Calculated properties

We ran rev-vdW-DF2 on an ordered monolayer of the phosphonic acid C12H11O3P (R-PO(OH)2 → RPO3H* + ½ H2, R = biphenyl-4-yl) on bare Ni(111) surface (3.85 molecules per nm², 2 per cell) (remark: not checked against measurements; uncertain by about 0.2 μB) and found that its change in the ferromagnetic slab's spin magnetic moment on monolayer formation is 0.2 μB per molecule.